| compound | system | theory | remark | result |
|---|---|---|---|---|
| lone Hf ad-atom on Fe(100) | - | transition-state theory on r2SCAN+rVV10 with RPBE's prefactor | this method missed its lab check on barriers | site-to-site jump frequency per path along the easiest direction at 25 °C 100000 s⁻¹; site-to-site jump frequency per path along the easiest direction at 100 °C 2.8e+06 s⁻¹; site-to-site jump frequency per path along the easiest direction at 250 °C 1.3e+08 s⁻¹; site-to-site jump frequency per path along the easiest direction at 400 °C 1e+09 s⁻¹ |
| hydroxyl-covered hexagonal La2O3(0001) bearing 10.0 OH groups per square nanometer | Cl atom (in AlClHO; bonded to Al; accepting an H bond from O) of the adsorbed product of the step O-AlMeCl* + H2O → O-AlCl(OH)* + CH4 (earlier: AlMe2Cl monomer binds at O-H and loses Me as CH4), coverage 0.83 per nm² | PBEsol ΔSCF on r2SCAN+rVV10 geometries | its lab check passed, but had no case like this; one of several forms of this termination; the surface is metastable, as it has a lower form; the product may have lower forms; a little less sure, as it converged slowly | Cl 2p3/2 binding energy (referenced to the vacuum level of the adsorbate-free surface, calibrated to one measured line) 202.97 eV |
| clean monoclinic ZrO2(-111) surface | Cl atom (bonded to Si; 3.8 Å above the adsorbate-free surface's top heavy atom) of intact adsorbed SiCl4, coverage 0.75 per nm² | r2SCAN ΔSCF on r2SCAN+rVV10 geometries | its lab check passed, but had no case like this; at best metastable, as a reacted form is lower | Cl 2p3/2 binding energy (referenced to the vacuum level of the adsorbate-free surface, calibrated to one measured line) 203.63 eV |
| an extra Rh atom in amorphous CaMgSi2O6 | charge -1, Fermi level at mid-gap, mean over cells' lowest sites | DD-PBE0 on r2SCAN geometries | not checked against measurements; a learned potential made the glass | insertion energy relative to an isolated Rh atom -0.43 eV |
| one Sn atom on free-standing pristine monolayer 1T-PtS2 | - | RPBE on r2SCAN+rVV10 geometries | the same calculation in r2SCAN+rVV10 missed its lab check; may not be converged; at its deepest site the atom has taken the place of one Pt, which it pushed off | Eb at the lowest-energy site, relative to the free atom (positive = bound) 1.38 eV |
| amorphous Ga-Zn oxide (Ga:Zn = 1:5) | O atom (bonded to 1 Ga and 3 Zn at 1.87 to 2.09 Å) (the higher in coupling of 2 such), defect-free, quenched sample 4 | r2SCAN meta-GGA | such values missed their lab check; a learned potential made the glass; the sign means little, as η is near 1 | electric quadrupole coupling constant C_Q of the O-17 nucleus 2.73 MHz; quadrupolar asymmetry 0.97 |
| Hf0.5Zr0.5O2 (polar orthorhombic Pca2₁) doped with Sr on 3.12% of the cation sublattice and charge-balanced by vacancies on 1.56% of O sites | (111) film at +1% biaxial strain, one quasi-random Zr16Hf15SrO63 cell, uniform polarization reversal through the tetragonal structure | DFT-LDA | the same calculation in r2SCAN+rVV10 missed its lab check; real films switch at far lower fields | ideal coercive field from the steepest point of the switching energy profile, forward 9.3 MV/cm; backward-switching intrinsic Ec, from the steepest gradient of the energy–polarization path 6.8 MV/cm |
| gaseous Mo(C4H6)(CO)3 | name: (butadiene)tricarbonylmolybdenum | G0W0@ωB97X-D3(BJ)//ωB97X-D3(BJ) | not checked against measurements | binding energy of occupied level 19, counted from the highest, with levels of like energy grouped 26.0 eV; binding energy of occupied level 20, counted from the highest, with levels of like energy grouped 33.2 eV; binding energy of occupied level 21, counted from the highest, with levels of like energy grouped 34.2 eV |